Computed values

[HSE06] ZnAlAsSe (P3m1), temperature: 300, grain: 20: κph at 300 K along the most thermally conductive direction, from the BTE at the HSE06 level = 19.21 W/m-K, Tr(κL)/3 of the isotope-pure crystal at 300 K from the phonon Boltzmann equation with HSE06 = 19.22 W/m-K, relative contribution of four-phonon processes to the scattering of heat-carrying modes at 300 K, from the Boltzmann transport equation with HSE06 = 12.5 %, phonon MFP at 50% of cumulative κL at 300 K from the HSE06 Boltzmann transport equation = 120.3 nm, lattice thermal conductivity along the a axis at 300 K from the Boltzmann transport equation with HSE06 = 19.21 W/m-K, κph,b (300 K, HSE06 BTE) = 19.21 W/m-K
[r²SCAN] ScTaB4 (Immm): formation energy per atom = -0.95 eV/atom
[r²SCAN] Ba2PbTiO6 (Pmc2_1): computed band gap = 1.20 eV
[r²SCAN] rhombohedral BTO: hydrostatic piezoelectric charge coefficient = 23.5 pC/N, algebraically smallest principal piezoelectric strain constant under a polar-axis field = 5.3 pC/N, maximum shear-mode piezoelectric charge coefficient = 330.0 pC/N, highest piezoelectric coupling k² for thickness-shear vibration = 78.5 %
[r²SCAN] ordered RuGe0.75Si0.25 (R3), spin-unpolarized: V/N = 14.0 A^3/atom
[r²SCAN+rVV10] Li7MgCu4Ge4 (P-43m): incompressibility = 71 GPa
[r²SCAN, for the best-conducting or the mean polarisation] LiCu2AlS4 (I-4): energy ħω_pl of the lowest plasma resonance (highest-conductivity or mean polarisation) = 1.89 eV
[r²SCAN] Pb2TiO4 (P4_2/mbc): computed Kane parameter Ep for the transition across the lowest direct bandgap = 0.00 eV
[HSE06] NbCoPb (F-43m): computed band gap = 1.31 eV
[r²SCAN] Ca2BeSi3 (P6/mmm), (10-11) surface plane: work function = 2.98 eV
[r²SCAN] Ca5Ti4O13 (Cmc2_1): formation energy per atom = -3.44 eV/atom
[r²SCAN+U] La2NiO4 (Immm): computed band gap = 1.89 eV; vs measured: La2NiO4 (phase not stated): optical gap = 4.0 eV (charge-transfer gap, approximate)